First-principles data

MS0 gives ordered Ba0.5Ca0.5PtGa(11-20) (P-3m1) (8.8 Å thick film) a work function of 3.0 eV.

TM predicts that Ni5Al(010) (Pmmn) (11.1 Å thick film) has a work function of 4.6 eV.

r²SCAN predicts that RhAsP(001) (P21/c) (8.2 Å thick film) has a work function of 5.0 eV.

SOGGA predicts that TiNb(110) (P4/mmm) (14.5 Å thick film) has a work function of 4.7 eV.

r²SCAN predicts that PtNi3Si4(010) (P21/m) (5.1 Å thick film) has a work function of 4.7 eV.

GGA-PBEsol gives As on the Se site (As_Se) (next to 1 Hf and 2 Ti) in a sheet of Hf2Ti2VSe10 (10% As substitution) (remark: doubtful) a work function of 5.3 eV.

GGA-PBEsol gives CoAl3(0001) (P63/mmc) (11.2 Å thick film) a work function of 3.7 eV.

HSE03 gives a (001)-oriented slab of ZnInGa (film thickness ~12 Å, plane indexed on the ordered lattice) a work function of 4.1 eV.